the C40 TaGe2(0001) surface (9.0 Å thick film) was studied in GGA-PBE, where its workfunction equals 4.52 eV.
A neutral W-on-Al antisite (next to 8 Al, 1 Ti and 3 W) in TiWAl6 (C2/m) (24-atom cell, from the pure elements) was studied in r²SCAN, where its formation enthalpy equals 2.34 eV.
the zinc-blende ZnSe(110) surface (6.0 Å thick film) was studied in SevenNet-l3i5 (machine-learned potential), where its specific surface energy equals 0.39 J m⁻². Experiment gives it a surface energy of 0.6 J/m² ((110) face, fracture energy, fracture experiments).
Within HSE06@PBE, Mg2SnSiN4 (I-4) is found to have a computed maximum gap around the Fermi energy of 3.547 eV and a computed HOMO-LUMO energy gap ΔE_HL of 3.547 eV.
Mn3Co3AsSbP (P-6) was studied in GGA-PBE, where its formation energy from the elements equals -0.26 eV/atom.
Within r²SCAN, Y4HfTi2SnO14 (C2/m) is found to have a computed bandgap of 3.50 eV.
A neutral nitrogen vacancy (VN) (site 1 of 4) in α-Ge3N4 (supercell of 28 atoms) was studied in DFT-LDA (remark: doubtful), where its net spin magnetisation per cell equals 0.000 μ_B and its maximum atom-resolved spin moment equals 0.000 μ_B.
A sheet of Ga6Se3TeS2 was studied in PBE+D4 (remark: doubtful: it includes the strain energy of another functional's geometry), where its mixing enthalpy ΔH_mix with respect to Ga2SeS and Ga2SeTe in the same 2D structure equals -10.12 meV/atom.
Tellurium replacing iodine (TeI) in LuOI (P4/nmm) (1-in-8 replacement) was studied in PBE+D3(BJ) (remark: doubtful), where its net spin magnetisation per cell equals 0.332 μ_B and its maximum atom-resolved spin moment equals 0.119 μ_B.
the AlB2-type ScB2(11-20) surface (6.3 Å thick film) was studied in PET-OMat-S (machine-learned potential), where its specific surface energy equals 2.84 J m⁻².
Te substituting for I (site 2 of 2) in β-BiI (C2/m) (1 in 12) was studied in DFT-LDA (remark: doubtful: the moment doesn't fit the electron count, so bands are partly filled on this k-mesh), where its net spin magnetisation per cell equals 0.513 μ_B and its maximum atom-resolved spin moment equals 0.275 μ_B.
Silicon replacing aluminum (SiAl) in RhAl3 (Pm-3m) (1-in-24 replacement) was studied in GGA-PBE, where its mean density of states in a window of roughly ±0.4 eV centred on E_F equals 0.330 states/eV per atom.